Simulation summary

inward diffusion of H at the Al/Ru-terminated RuAl(110) surface, 1.3 H atoms/nm², from its most stable site up to 2.15 Å deep to that 2.15 to 4.3 Å deep | r2SCAN+rVV10 on rescaled rev-vdW-DF2 geometries (remark: not checked against measurements; the slab may have a lower magnetic state) | overall activation barrier E$_a$ (not ZPE-corrected) 0.23 eV
monoclinic HfO$_2$, nearest-neighbor $\mathrm{Lu_{Hf}}$–$\mathrm{Cu_{i}}$ pair, charge -1, spin 1/2, about C1 symmetry, nucleus: Hf with 7 O at 2.03 to 2.28 Å, 4.31 Å from the atom with the most spin | r2SCAN on HSE06 geometries (remark: hardly checked against measurements for such a metal; this charge is never the stable one; the orbital term is left out, and may be large; the isotropic part lacks core polarization) | A$_{iso}$(¹⁷⁷Hf) 40.6 MHz | ¹⁷⁷Hf anisotropic hyperfine parameter b (A∥ = a + 2b) 1.07 MHz